Calculated properties

| Compound | System | Theory | Remark | Gibbs energy of activation at 25 °C taken as the largest increase from the reactants or any preceding minimum [kJ mol⁻¹] |
|---|---|---|---|---|
| the aqueous cleavage of the Si-N bond of Si(NH2)3-NHSiH3 (a cluster model of silicon nitride) by water (helped by H2SO4) | 3 further explicit waters, etchant at 1 mol/L, its parts already together, an alternative to the lowest path found, associative path | r2SCAN-D4/SMD//B3LYP-D4 | this method missed its lab check; rough, as a constrained structure stands in for a saddle; ωB97M-V's Si-N barriers are far below those from measured etch rates | 48.0 |